Computed values

Q: What does r²SCAN+rVV10 give for monolayer ZrS2 on Ta(110) (remark: the sheet didn't stay whole)?
A: The unrelaxed work of adhesion is 3.207 J m-2, the interfacial spacing is 1.90 Å, the WF of the contact is 4.931 eV and the vacuum-level shift ΔE_vac upon sheet adsorption is 0.186 eV.

Q: What does r²SCAN+rVV10 with HSE06 band edges give for R-3c LaAlO3(0001) on R-3m MgAl2Se4(0001)?
A: The valence-band offset (LaAlO3 minus MgAl2Se4) is -1.47 eV and the conduction-band offset (LaAlO3 minus MgAl2Se4) is 1.82 eV.